Calculations on LaCo2B2 (I4/mmm) (biaxially strained by +1.6% in the (001) plane) with r2SCAN meta-GGA yield an atomic volume of 13.4 Å³/atom.
With DFT-LDA, we obtain for MnZnTe2 (R3m) (remark: not the ground state) a largest local spin magnetic moment μ_spin of 4.681 μ_B.
Calculations on PbMn2GeO6 (P4mm) with DFT-LDA yield a largest local spin magnetic moment μ_spin of 2.785 μ_B.
Calculations on ZrNbNi2 (Pm) with r2SCAN meta-GGA yield a N(E) within ~0.2 eV of EF of 0.996 states/eV per atom and a mean Fermi velocity ⟨vF⟩ of 1.977 10⁵ m/s.
With DFT (PBEsol), we obtain for NiAs-type CrSb (under 10 GPa) a (V − V0)/V0 of -8.453 %.
Calculations on t-ZrO2 with WC (remark: doubtful: it includes the strain energy of another functional's geometry) yield an E − E_fluorite of -20.96 meV atom⁻¹.
Calculations on Li3V3S5Se (Cm) ((001) biaxial strain, ε∥ = +1.5%, ε⊥ = 0) with DFT (PBE) yield a N(E) within ~0.4 eV of EF of 0.515 states/eV per atom.
With EAM (force field), we obtain for FePtNi6 (Fm-3m) (uniaxially strained by -4.5% along [111]) an atomic volume of 10.9 Å³/atom.
Calculations on ReSnTe4 (P3m1) with PET-OMat-S (machine-learned potential) (remark: doubtful: it includes the strain energy of another functional's geometry) yield an enthalpy of formation of 0.12 eV atom⁻¹.
Calculations on K2CuAs (Cmcm) (biaxially strained by -0.75% in the (001) plane) with DFT (PBE) yield a maximum distance from Cu to its first-shell neighbors of 2.355 angstrom and a relative change in the (001) interplanar spacing of 0.679 %.
Calculations on ordered Hg0.25Mg0.75S0.5Se0.5 (P3m1) (biaxially strained by -2% in the (11-20) plane) with DFT-LDA yield an atomic volume of 24.5 Å³/atom.
Calculations on HfTiW2Mo2 (Imm2) with DFT (PBEsol) yield an atomic volume of 17.2 Å³/atom.